Simulation summary

Within PBE0-D3(BJ)//ωB97X-D3(BJ), the gas-phase electron-impact dissociative ionization SnF(OH) + e⁻ → F⁺ + Sn(OH) + 2e⁻ (remark: not checked against measurements) is found to have a 0 K thermochemical limit for the reaction of 22.62 eV. the PO(OH)₂⁻ + H dissociation channel of electron attachment to an isolated H₃PO₃ molecule (parent molecule: phosphonic acid) was studied in CCSD(T)//ωB97X-D3(BJ) (remark: not checked against measurements), where its 0 K thermochemical limit for the reaction equals 1.56 eV. Within r²SCAN-D4//ωB97X-D3(BJ), the gas-phase dissociative ionization e⁻ + MoPhCl5 → MoPhCl4⁺ (rearranged) + Cl + 2 e⁻ (remark: not checked against measurements) is found to have a 0 K thermochemical limit for the reaction of 9.28 eV. Within B2GP-PLYP-D3(BJ)//ωB97X-D3(BJ), the gas-phase ion-pair dissociation e⁻ + CH₂Br₂ → CHBr₂⁺ + H⁻ + e⁻ (remark: not checked against measurements) is found to have a 0 K thermochemical limit for the reaction of 11.56 eV. Within B2GP-PLYP-D3(BJ)//ωB97X-D3(BJ), ion-pair production in the gas phase (e + CrO₂Cl(NH₂) → NH₂⁺ + CrO₂Cl⁻ + e) (remark: not checked against measurements; the double hybrid and the other functionals disagree) is found to have a 0 K thermochemical limit for the reaction of 12.20 eV. the gas-phase dissociative electron attachment e⁻ + c-C5HF7 → C5HF6⁻ (SMILES F[C]1C(F)=CC(F)(F)C1(F)F) + F (parent molecule: 1,3,3,4,4,5,5-heptafluorocyclopentene) was studied in r²SCAN-D4//ωB97X-D3(BJ) (remark: not checked against measurements), where its 0 K thermochemical limit for the reaction equals 2.30 eV. the gas-phase dissociative ionization e⁻ + MnMe(CO) → Mn(CO)⁺ + CH3 + 2 e⁻ was studied in B2GP-PLYP-D3(BJ)//ωB97X-D3(BJ) (remark: not checked against measurements; spin-contaminated; a structure keeps a stray imaginary mode), where its 0 K thermochemical limit for the reaction equals 8.53 eV. Within r²SCAN-D4//ωB97X-D3(BJ), the gas-phase dissociative electron attachment e⁻ + Al(iPr)Cl → AlCl⁻ + iPr (remark: not checked against measurements) is found to have a 0 K thermochemical limit for the reaction of 0.81 eV. Within ωB97M-V//ωB97X-D3(BJ), the gas-phase dissociative ionization e⁻ + GeH2(NMe3) → GeH(NMe3) + H⁺ + 2 e⁻ (remark: not checked against measurements) is found to have a 0 K thermochemical limit for the reaction of 16.48 eV. Within CCSD(T)//ωB97X-D3(BJ), the gas-phase dissociative ionization e⁻ + SiI(OMe) → Si(OMe)⁺ + I + 2 e⁻ (remark: not checked against measurements) is found to have a 0 K thermochemical limit for the reaction of 9.29 eV. Within B2GP-PLYP-D3(BJ)//ωB97X-D3(BJ), the production of OH⁻ plus ScO by dissociative attachment of a free electron to vapor-phase ScO(OH) (remark: not checked against measurements) is found to have a 0 K thermochemical limit for the reaction of 2.94 eV. Within ωB97M-V//ωB97X-D3(BJ), the gas-phase dissociative ionization e⁻ + SiMe3(tBu) → SiMe3 + tBu⁺ + 2 e⁻ (remark: not checked against measurements) is found to have a 0 K thermochemical limit for the reaction of 10.22 eV. the gas-phase dissociative electron attachment e⁻ + InMePh → InPh + CH3⁻ was studied in ωB97M-V//ωB97X-D3(BJ) (remark: not checked against measurements), where its 0 K thermochemical limit for the reaction equals 1.04 eV. the gas-phase dissociative electron attachment e⁻ + La(tBu)Cl2 → La(tBu)Cl + Cl⁻ was studied in ωB97M-V//ωB97X-D3(BJ) (remark: not checked against measurements), where its 0 K thermochemical limit for the reaction equals 1.88 eV. the gas-phase dissociative ionization e⁻ + PH2Me → PHMe⁺ + H + 2 e⁻ was studied in B2GP-PLYP-D3(BJ)//ωB97X-D3(BJ) (remark: not checked against measurements), where its 0 K thermochemical limit for the reaction equals 12.02 eV. the capture of a free electron by vapor-phase Sn(NH₂)₃ with dissociation to Sn(NH₂)₂⁻ + NH₂ was studied in ωB97M-V//ωB97X-D3(BJ) (remark: not checked against measurements), where its 0 K thermochemical limit for the reaction equals 1.15 eV.